Computed values

r2SCAN+rVV10 predicts that a neutral Mn-on-Fe antisite (site 2 of 3) in MnFe3B4 in Pmm2 (32-atom supercell, referenced to the pure elements) (remark: doubtful: it includes the strain energy of another functional's geometry) has an energy of formation of -0.59 eV.